Calculated properties

According to DFT-r2SCAN, the (001) surface of MgF2 (Pa-3) (7.4 Å film) has an electron affinity χ of 2.1 eV.
According to DFT-PBE, the (100) face of tetragonal Zr₂SrBaO₆ (I4̄2m) (8.8 Å film) has an electron affinity χ of 2.1 eV.
At the DFT-r2SCAN level, the point defect Al_Ta in rhombohedral W₂CTa (R3̄m) (1 in 7) shows a ΔE_sub of -0.5 eV.
At the DFT (LDA) level, a neutral Se vacancy in W2S3Se (P-3m1) (36-atom cell) shows a calculated HOMO-LUMO gap of 0.270 eV.
At the DFT-r2SCAN level, a neutral H interstitial in NbMoTe4 (P-6m2) (24-atom cell) shows a DOS within ~0.4 eV of EF of 0.304 states/eV per atom.
At the DFT-PBEsol level, the point defect Srᵢ⁰ in trigonal Al₂SrSi₂ (P3̄m1) (30-atom cell, from the pure elements) shows an E_form of 1.7 eV.
According to DFT-PBEsol, the (111) face of diamond cubic elemental silicon (Fd3̄m) (12.6 Å film, hydrogen-capped) has an electron affinity χ of 3.9 eV.
According to DFT-r2SCAN, hexagonal CdAg₂ (P6₃/mmc) (remark: doubtful: it includes the strain energy of another functional's geometry) has an E_form of 0.1 eV/atom.